Simulation summary

At the GGA-PBE level, a (11-20) slab of trigonal Zn2Ca2S3Se (P3m1, trigonal) (t_film = 4.2 Å) shows a conduction band minimum below the vacuum level of 2.92 eV.

At the r2SCAN meta-GGA level, a (10-10) film of InSb (about 12 Å thick, with P for the outermost Sb) shows a conduction band minimum below the vacuum level of 4.42 eV.

At the HSE06@PBE level, a sheet of ZrS2 (P63mc) (2 layers) shows a conduction band minimum below the vacuum level of 4.88 eV.

At the PBE+D3(BJ) level, a (11-20) slab of trigonal CuInS2 (copper indium sulfide) (P3m1, trigonal) (t_film = 7.9 Å) shows a conduction band minimum below the vacuum level of 4.56 eV. In the lab, CuInS2 (chalcopyrite, I-42d) shows an electron affinity of 4.04 eV.

According to GGA-PBE, a (010) slab of monoclinic AlBP2 (Cm, monoclinic) (t_film = 6.6 Å) has a conduction band minimum below the vacuum level of 4.23 eV.

According to rev-vdW-DF2, a two-dimensional structure of rhombohedral Tl2O (thallium oxide) (R-3m, rhombohedral) (thickness of 4 layers) has a conduction band minimum below the vacuum level of 4.20 eV.

According to GGA-PBE, a (10-10) slab of trigonal In2GaAl3N6 (indium gallium aluminum nitride) (P31m, trigonal) (t_film = 9.9 Å) has a conduction band minimum below the vacuum level of 3.95 eV.

According to DFT-LDA, a two-dimensional structure of monoclinic ordered HfSe0.75S1.25 (Cm, monoclinic) (thickness of 3 layers) has a conduction band minimum below the vacuum level of 5.48 eV.